Computed values

[RPBE] Mn_Ni at the (101) twin boundary of MnP-type NiSi, one solute atom per 1.01 nm² (remark: not checked against measurements; the fracture surfaces are metastable): Rice-Wang change in the work of separation per solute atom (negative if embrittling) (solute at its most stable site on either fracture surface) = -0.43 eV
[PBE0-D3(BJ)//ωB97X-D3(BJ)] the gas-phase dissociative electron attachment e⁻ + TaO2I → TaOI + O⁻ (remark: not checked against measurements; a ground state's spin is unsure): thermochemical threshold energy at 0 K = 5.45 eV
[B2GP-PLYP-D3(BJ)//ωB97X-D3(BJ)] the gas-phase dissociative electron attachment e⁻ + AlCl3(py) → AlCl2(py) + Cl⁻, py: pyridine (remark: not checked against measurements): thermochemical threshold energy at 0 K = 1.82 eV
[RPBE on r2SCAN+rVV10 geometries] Pca2_1 ZrO2(111) ferroelectric capacitor with Si-terminated CoSi2(111) electrodes under short-circuit boundary conditions, 6 cation planes thick, fluorite-type CoSi2 strained to fit the film, abrupt single-domain model, polarization counted from cubic fluorite (remark: not checked against measurements): out-of-plane electric field in the film (negative if it opposes the polarization) = 0.6 MV/cm
[r2SCAN meta-GGA] O-deficient site (V_O) with added N close to the a-Al2O3/a-InGaZnO4 interface, 2.4 Å into the amorphous InGaZnO4 from interface 1 (remark: one site in one model; the glass itself may hold the carrier; includes a wider rearrangement of the stack; its depth differs with its charge; the same calculation in HSE06 missed its lab check): transition level above valence band of amorphous InGaZnO4 (+3/+1) = 0.86 eV
[PBEsol ΔSCF on r2SCAN+rVV10 geometries] clean W(110), O atom (bonded to 3 W of the surface; one of 4 alike) of reacted RuO4 (split into Ru (on W) and 4 × O (on W)), coverage 0.88 per nm² (remark: not checked against measurements; other products may be lower): core-level O 1s binding-energy shift (relative to O bonded to Ru in gaseous RuO4, after adding the adsorbate-free surface's work function) = -3.80 eV
[GGA-PBEsol] AlN(10-10), with one NH2 on each top Al and one H on each top N, band of the Mo-O stretch of O bonded to Mo (mixed with the twist of NH2 bonded to Al and Mo; bend of NH bonded to three Al; the lower in wavenumber of 2 such; one mode per cell) at the reacting site after the step N-H* + MoO2Cl2 → N-MoO2Cl* + HCl, 0.9 nm² cell (remark: not checked against measurements; the product may have lower forms): infrared intensity (per cell, field normal to the surface) = 25 km/mol
[r2SCAN with HSE06 band edges] 3C-GaP, C at an interstitial site, in the growth that favours it most, with chemical potentials relative to the elements of 0 eV for C (remark: a lower state may be missing; not checked against measurements): formation energy with Fermi level at valence band top (charge +2) = 3.84 eV, formation energy with Fermi level at valence band top (charge +1) = 3.78 eV, formation energy with Fermi level at valence band top (charge 0) = 4.72 eV, formation energy with Fermi level at valence band top (charge -1) = 6.19 eV, formation energy with Fermi level at valence band top (charge -2) = 8.39 eV, formation energy with Fermi level in mid gap = 4.72 eV
[DFT-LDA] wurtzite-structure GaN with 8.33% of its cation sites occupied by In, (0001) film at +2% biaxial strain, one quasi-random Ga44In4N48 cell (remark: not checked against measurements): lattice constant a = 3.245 Å, lattice constant c = 5.129 Å
[transition-state theory on RPBE with rev-vdW-DF2's prefactor] a single Au adatom on θ-TaN(0001), with a full layer of NH in the places of the next N (remark: the same calculation in r2SCAN+rVV10 missed its lab check on barriers; the program warned about an electronic state; an idealized termination; only a scale, as the barrier is under 3 kT): rate per path of hopping in the easiest direction (25 °C) = 4.2e+11 s⁻¹, rate per path of hopping in the easiest direction (100 °C) = 4.4e+11 s⁻¹, rate per path of hopping in the easiest direction (250 °C) = 4.6e+11 s⁻¹, rate per path of hopping in the easiest direction (400 °C) = 4.7e+11 s⁻¹
[scalar-relativistic MP2] two-atom system of uncharged In and Cs in free space, lowest electronic state found, relative to the separate atoms (remark: not checked against measurements): interaction energy (1 Å apart) = 312.1 eV, interaction energy (1.1 Å apart) = 202.8 eV, interaction energy (1.2 Å apart) = 135.1 eV, interaction energy (1.3 Å apart) = 92.20 eV, interaction energy (1.4 Å apart) = 64.16 eV, interaction energy (1.5 Å apart) = 45.26 eV
[CCSD(T)//ωB97X-D3(BJ)] gas-phase electron-impact dissociative ionization e + NiO(OH) → Ni(OH)⁺ + O + 2e (remark: not checked against measurements): thermochemical threshold energy at 0 K = 12.28 eV
[r2SCAN+rVV10] wurtzite-structure Al0.83Sc0.17N with 4.17% of its cation sites occupied by Y, stress-free, one quasi-random Al38Sc8Y2N48 cell: volume per cation site = 22.43 Å³, c/a ratio = 1.569, mean internal parameter u = 0.3877
[B2GP-PLYP-D3(BJ)//ωB97X-D3(BJ)] gas-phase dissociative ionization e⁻ + InF3(NCMe) → InF3⁺ + MeCN + 2 e⁻, NCMe: acetonitrile (remark: not checked against measurements): thermochemical threshold energy at 0 K = 14.33 eV
[r2SCAN+rVV10] Sc-doped antipolar orthorhombic Pbca Hf0.5Zr0.5O2 with 6.25% Sc on the cation sites and 1.56% charge-compensating O vacancies on the O sites, clamped to the polar phase's (001) plane at -3% biaxial strain, in its own lowest orientation, one quasi-random Hf15Zr15Sc2O63 cell: effective coordination number of O = 3.4, mean bond length of O = 2.128 Å
[HSE06 on r2SCAN geometries] amorphous phase of In-Ga-Zn-O with 3:1:2 cation stoichiometry, Zn atom (bonded to 4 O; 2.62 Å from the defect) at interstitial H (charge -1; as a hydroxyl; nearest metals Zn at 2.5 Å, Ga at 2.6 Å, Zn at 2.6 Å, Zn at 2.6 Å and In at 2.7 Å) (remark: such values missed their lab check; a learned potential made the glass; it may ionize in a larger cell; metals trap two of the electrons, and in HSE06 such forms are almost never as stable as charge +1; includes a lasting rearrangement of the glass): quadrupole coupling C_Q of ⁶⁷Zn = 17.0 MHz
[r2SCAN meta-GGA] amorphous-phase Ga2O3, Ga atom (neighbours O at 1.86, 1.87, 1.88 and 1.89 Å; nearest metal Ga at 3.12 Å; 2.38 Å from the defect) at interstitial H (charge 0; as unbonded H; nearest metals Ga at 2.4 Å, Ga at 2.7 Å, Ga at 2.8 Å, Ga at 2.9 Å and Ga at 3.0 Å) (remark: a learned potential made the glass; this form is never the stable one in HSE06): net s spin on the atom (in its PAW sphere) = -0.003 electrons, net p spin on the atom (in its PAW sphere) = -0.002 electrons, net d spin on the atom (in its PAW sphere) = 0.004 electrons
[PBEsol ΔSCF on r2SCAN+rVV10 geometries] Ru(0001) slab with H adatoms in threefold fcc sites at full monolayer coverage, C atom (in C2H2F3O2; bonded to 3 F and C) of reacted CF3COOH (turned into C2H2F3O2 (with H from the slab, on Ru)), coverage 0.99 per nm² (remark: not checked against measurements; other products may be lower): core-level C 1s binding-energy shift (relative to C bonded to 3 F and C in gaseous CF3COOH, after adding the adsorbate-free surface's work function) = -2.12 eV
[ωB97M-V//ωB97X-D3(BJ)] the gas-phase dissociation Ru(EtCp)Me⁻ → Ru(EtCp) + CH3⁻ (remark: not checked against measurements; a ground state's spin is unsure): dissociation energy at 0 K = 3.30 eV
[DFT-LDA] parallel bilayer of H-MoTe2 in AbA AbA stacking, under a vertical pressure of 2 GPa, sites lettered from the bottom, anions in capitals (remark: not checked against measurements): energy (enthalpy) relative to AbA BcB stacking = 193.02 meV per unit cell, interlayer spacing between the facing atomic planes = 3.869 Å
[r2SCAN ΔSCF on HSE06 geometries] orthorhombic Hf0.5Zr0.5O2(100) on amorphous SiO2, O atom (bonded to 1 H at 0.97 Å, 1 Zr at 2.13 Å and 1 Hf at 2.18 Å; bonded to the added H; 1.1 Å into the orthorhombic Hf0.5Zr0.5O2 from the interface) at interstitial H (charge +1; 0.4 Å into the orthorhombic Hf0.5Zr0.5O2 from the interface) in a stack (remark: atoms' shifts narrowly missed their lab check; one small model of the interface; the alloy is an ordered stand-in): core-level O 1s binding-energy shift (relative to the mean line inside the orthorhombic Hf0.5Zr0.5O2 without the defect) = 2.29 eV
[rev-vdW-DF2] adsorbed SiF on the Si-terminated (011) surface of MnP-type RhSi (axis convention b < a < c): shortest bond from adsorbate Si to surface Rh = 2.40 Å, shortest bond from adsorbate Si to surface Si = 2.52 Å, F-Si bond length within the adsorbate = 1.61 Å
[r2SCAN with HSE06 band edges] cubic AlAs, C at an interstitial site (remark: a lower state may be missing): transition level above valence band (+1/0) = 0.59 eV, transition level below conduction band (+1/0) = 1.50 eV
[r2SCAN+rVV10] pseudomorphic V on Al(110), 3 monolayers: work function = 4.02 eV, shortest distance from the first layer to substrate Al = 2.69 Å, magnitude of the top layer's Hirshfeld spin moment per atom = 2.19 μB, top layer's d-band centre relative to the Fermi level = 0.81 eV